DFT results

Formula & Symmetry & System & Method & Remark & Result \\
\hline
CaAg2GeF8 & No. 65 & (010) surface plane, slab thickness = 7.6 Å & PBEsol & - & surface energy 0.07 J/m2 \\
RbSrCl2Br & No. 127 & (101) surface plane, slab thickness = 7.0 Å & rMS-RPBEl & doubtful: it includes the strain energy of another functional's geometry & surface energy 0.14 J/m2 \\
Mg-Au-Zn-Al compound MgAu4Zn2Al & No. 166 & (10-10) surface plane, slab thickness = 3.9 Å & PBEsol & - & calculated band gap 0.00 eV \\
Ag-Sn compound Ag2Sn & No. 189 & Cd-on-Ag substitution (13-fold site), 1 of 18 replaced & r2SCAN & - & lattice constant a 8.154 Å; lattice constant c 3.162 Å; mean distance from the doped site to its 13 nearest neighbours 3.150 Å; change in volume per atom 1.226 % \\